Simulation summary

We ran r2SCAN on Sn substituting for Al in In6AlN7 [R3m] (1 in 4) (remark: doubtful) and found that its substitutional energy is 2.6 eV.
When Bi at the Sb position (Bi_Sb) in La2CuSbS5 [Ima2, no. 46] (1 out of 4) is calculated with r2SCAN, the substitutional energy is 0.0 eV.
When Ta at the Cu position (Ta_Cu) in B2 PdCu [Pm-3m, no. 221] (1 out of 16) is calculated with r2SCAN, the substitutional energy is -1.9 eV.
When Cu at the Au position (Cu_Au) (next to 7 Au and 3 In) in Au7In3 [P-3c1, no. 165] (1 out of 42) is calculated with PBEsol, the substitutional energy is 0.1 eV.
When F at the O position (F_O) (site 8 of 9) in Al2O3 (aluminum(III) oxide) [Pm, no. 6] (1 out of 18) is calculated with SevenNet-l3i5 (machine-learned potential), the substitutional energy is 1.9 eV.
When As at the Co position (As_Co) in Heusler FeCo2Ge [Fm-3m, no. 225] (1 out of 16) is calculated with r2SCAN, the substitutional energy is 3.6 eV.
When As at the O position (As_O) (site 2 of 3) in WPO5 [C2/c, no. 15] (1 out of 20) is calculated with WC (remark: doubtful: it includes the strain energy of another functional's geometry), the substitutional energy is 4.8 eV.
We ran MACE-MPA-0 (machine-learned potential) on Pd at the Ga position (Pd_Ga) in chalcopyrite copper gallium ditelluride (1 out of 10) and found that its substitutional energy is 0.8 eV.
When Pt at the Co position (Pt_Co) in FeCoAl2 [P4/mmm, no. 123] (1 out of 8) is calculated with rev-vdW-DF2 (remark: doubtful: it includes the strain energy of another functional's geometry), the substitutional energy is -0.9 eV.
We ran SevenNet-l3i5 (machine-learned potential) on Ta substituting for Ti in TiNb2Ga2 [P4/mbm] (1 in 6) and found that its substitutional energy is 0.1 eV.
We ran r2SCAN+SOC on W at the Ti position (W_Ti) (site 3 of 4) in Ti5Nb3CN7 [Cm, no. 8] (1 out of 10) and found that its substitutional energy is 3.6 eV.
We ran HSE06 on Cd at the Hf position (Cd_Hf) (14-fold site) in Hf3AlN [Cmcm, no. 63] (1 out of 18) (remark: doubtful: it includes the strain energy of another functional's geometry) and found that its substitutional energy is 2.8 eV.